formula; symmetry; functional; result; expt.
monoclinic ErMoO6Sr2; P21/c; r2SCAN meta-GGA; "volumetric mass density 6.48 g cm⁻³; E_hull (compound itself excluded from the hull) -1 meV atom⁻¹; D(E_F) 0.11 per eV per atom"; -
K2NiF4-type calcium orthogermanate; -; r2SCAN+rVV10; "volumetric mass density 4.46 g cm⁻³; E_hull (compound itself excluded from the hull) 71 meV atom⁻¹; cohesive energy of the solid 5.62 eV per atom"; density = 4.42 g/cm³ (K2NiF4 type, 298 K, X-ray density, X-ray powder diffraction)
Sc8MoSi7O28; Cm; r2SCAN0; "volumetric mass density 3.57 g cm⁻³; E_hull (compound itself excluded from the hull) 30 meV atom⁻¹"; -
orthorhombic BeHf4O32Sr23; Cmmm; r2SCAN meta-GGA; "volumetric mass density 5.24 g cm⁻³; E_hull (compound itself excluded from the hull) 91 meV atom⁻¹; cohesive energy of the solid 5.80 eV per atom"; -
orthorhombic KO6TaW; Ima2; r2SCAN+rVV10; "volumetric mass density 5.94 g cm⁻³; E_hull (compound itself excluded from the hull) 8 meV atom⁻¹; cohesive energy of the solid 6.54 eV per atom"; -
orthorhombic AlTi2Zr; Amm2; r2SCAN meta-GGA; "volumetric mass density 4.88 g cm⁻³; E_hull (compound itself excluded from the hull) 49 meV atom⁻¹; cohesive energy of the solid 4.91 eV per atom; D(E_F) 0.55 per eV per atom"; -
triclinic ReP4 (rhenium tetraphosphide); P-1; r2SCAN meta-GGA; "volumetric mass density 6.42 g cm⁻³; E_hull (compound itself excluded from the hull) -64 meV atom⁻¹; cohesive energy of the solid 4.61 eV per atom"; ReP4 (orthorhombic, Pbca): density = 6.6 g/cm³ (298 K, X-ray density)
2H-molybdenum diselenide; -; vdW-DF3-opt2; "volumetric mass density 6.82 g cm⁻³; E_hull (compound itself excluded from the hull) 7 meV atom⁻¹"; density = 6.9 g/cm³
monoclinic Ga2S3; Cc; r2SCAN+rVV10; "volumetric mass density 3.65 g cm⁻³; cohesive energy of the solid 3.87 eV per atom"; density = 3.7 g/cm³ (monoclinic, 298 K), cohesive energy = 3.92 eV per atom (heats of formation)
Zr4AlC2; Cmcm; DFT (PBEsol); "volumetric mass density 6.05 g cm⁻³; E_hull (compound itself excluded from the hull) 60 meV atom⁻¹; D(E_F) 0.52 per eV per atom"; -
tetragonal CMo2PrSi2; P4/mmm; r2SCAN meta-GGA; "volumetric mass density 6.86 g cm⁻³; E_hull (compound itself excluded from the hull) 0 meV atom⁻¹; D(E_F) 0.46 per eV per atom"; -
BaTa2O6; P-31m; r2SCAN meta-GGA; "volumetric mass density 7.02 g cm⁻³; E_hull (compound itself excluded from the hull) 17 meV atom⁻¹; cohesive energy of the solid 7.15 eV per atom"; BaTa2O6 (hexagonal, P6/mmm): density = 7.65 g/cm³ (experimental density)